Calculated properties

compound  case  theory  remark  log₁₀ of the desorption rate coefficient in s⁻¹ at 200 °C  log₁₀ of the desorption rate coefficient in s⁻¹ at 300 °C  log₁₀ of the desorption rate coefficient in s⁻¹ at 400 °C
NH3(ads) on Mo5Si3(110) with Si termination  -  detailed balance with unit sticking on RPBE//rev-vdW-DF2  the same calculation in rev-vdW-DF2 missed its lab check on binding energies  11.8  12.4  12.8
Al(C2H5)2Cp adsorbed on Al/Rh-terminated RhAl(110)  -  detailed balance with unit sticking on r²SCAN+rVV10//rev-vdW-DF2  the same calculation in rev-vdW-DF2 missed its lab check on binding energies  -11.1  -5.5  -1.7
Zr(N(CH3)2)4 adsorbed on Si-terminated ZrSi2(021) (axes c < a < b)  -  detailed balance with unit sticking on r²SCAN+rVV10//rev-vdW-DF2  the same calculation in rev-vdW-DF2 missed its lab check on binding energies  -2.6  1.9  5.0
MeCpH adsorbed on Ir(111)  MeCpH: 1-methylcyclopentadiene  detailed balance with unit sticking on r²SCAN+rVV10//rev-vdW-DF2  the same calculation in rev-vdW-DF2 missed its lab check on binding energies  -11.5  -6.2  -2.4